Computed values

When As2S5 [Fdd2] is calculated with r2SCAN+rVV10, the electron effective mass along the b axis is 0.47 mₑ, the me*[001] is 1.7 mₑ and the electron effective mass along [100] is 2.5 mₑ.

We ran r2SCAN on ordered RbMg1.5Cd0.5F6 [R-3m] and found that its zz component of the Rb electric-field-gradient tensor in its principal axis system is 0.72 ×10²¹ V/m², its ηQ(Rb) is 0.00, its magnitude of the Rb quadrupole coupling constant is 2.31 MHz, its highest NQR transition frequency for Rb is 1.16 MHz, its zz component of the Mg electric-field-gradient tensor in its principal axis system is 1.71 ×10²¹ V/m² and its ηQ(Mg) is 0.35.

When ordered BaPd3Ga0.5Al0.5 [R-3m] is calculated with r2SCAN, the ε1 at 633 nm is -1.7 and the ε″(633 nm) is 14.

When LaMg2GaN [Cmcm] is calculated with r2SCAN, the CIELAB lightness L* is 74, the a* value is 3, the colour coordinate b* is 1 and the C* value in CIELAB color space is 3.

When Ca2MnRh3As4 [P-4m2] is calculated with r2SCAN, the formation enthalpy is -0.80 eV/atom.

When Rh3IrZn4 [P4/mmm] is calculated with r2SCAN, the interband part of Im ε(ω) at a photon energy of 0.5 eV is 30, the interband part of Im ε(ω) at a photon energy of 0.75 eV is 17, the interband part of Im ε(ω) at a photon energy of 1 eV is 11, the interband part of Im ε(ω) at a photon energy of 1.25 eV is 7.8, the interband part of Im ε(ω) at a photon energy of 1.5 eV is 6.8 and the interband part of Im ε(ω) at a photon energy of 2 eV is 8.4.

When Pd9Si2Sb [P4/mmm] is calculated with r2SCAN, the unscreened plasma energy of the conduction electrons is 3.03 eV, the minimum principal-axis bare plasma energy ħω_p,min is 2.70 eV, the lowest plasmon frequency is 14.47 eV, the −ε1/ε2 at 633 nm is 0.08, the solar absorptance of an opaque sample is 38 % and the light transmittance τv of a 10 nm layer is 13 %.

When La3MnN5 [I4/mcm] is calculated with r2SCAN, the electronic density of states at the Fermi level N(EF) is 0.36 per eV per atom.